DFT results

orthorhombic BC<sub>2</sub>N (space group P222<sub>1</sub>), (110) surface plane, film thickness 10.2 Å by MACE-MPA-0 (machine-learned potential) → surface energy σ 2.12 J/m2
B33 NiZr (space group Cmcm), (010) surface plane, film thickness 14.8 Å by EAM (force field) → surface energy σ 2.03 J/m2
tetragonal Be<sub>2</sub>CaGe<sub>2</sub> (space group P4/nmm), (100) surface plane, film thickness 8.1 Å by LDA (remark: doubtful: it includes the strain energy of another functional's geometry) → surface energy σ 1.16 J/m2
rhombohedral ordered YSc<sub>0.5</sub>Al<sub>0.5</sub>N<sub>2</sub> (space group R-3m), (11-20) surface plane, film thickness 6.6 Å by SevenNet-0 (machine-learned potential) → surface energy σ 1.49 J/m2